DFT results

Calculations on monoclinic SrLaI5 (P21/m) with r²SCAN+rVV10 yield an average Bader charge of Sr of 1.55 e, an average Bader charge of La of 1.86 e and an average Bader charge of I of -0.68 e.

Calculations on monoclinic Li3Nd2SmTe6 (C2/m) with r²SCAN+rVV10 yield an average Bader charge of Li of 0.91 e, an average Bader charge of Nd of 1.76 e, an average Bader charge of Sm of 1.76 e and an average Bader charge of Te of -1.33 e.

With DFT-r2SCAN, we obtain for orthorhombic MnFeRu2 (Imm2) an average Bader charge of Mn of 0.62 e, an average Bader charge of Fe of 0.33 e and an average Bader charge of Ru of -0.48 e.

Calculations on PaTe2Br2 (C2/m) with r²SCAN+rVV10 yield an average Bader charge of Pa of 2.04 e, an average Bader charge of Te of -0.42 e and an average Bader charge of Br of -0.60 e.